Computed values

Within a learned potential, Al₅DyNiPt₃ (#156) is found to have an energy of the lowest competing structure found in a search relative to this crystal (both relaxed with a machine-learning potential, not DFT) of -61 meV atom⁻¹.